Calculated properties

| formula | case | theory | remark | isotropic hyperfine parameter a(⁶⁹Ga) [MHz] | ⁶⁹Ga anisotropic hyperfine parameter b (A∥ = a + 2b) [MHz] |
|---|---|---|---|---|---|
| GaN | nitrogen self-interstitial next to an iron-for-gallium substitution, charge 0, spin 2, about Cs symmetry, nucleus: Ga with 4 N at 1.94 to 1.96 Å, 3.16 Å from the atom with the most spin, mean of 2 alike | DD-PBE0 on HSE06 geometries | the isotropic part lacks core polarization | 9.62 | 1.00 |